Simulation summary

Formula; Symmetry; System; Functional; Formation energy [eV]
SnGe5Si8; R3m; Sn_Ge^{0} (site 1 of 5), relative to the pure elements, supercell of 42 atoms; r2SCAN; 0.5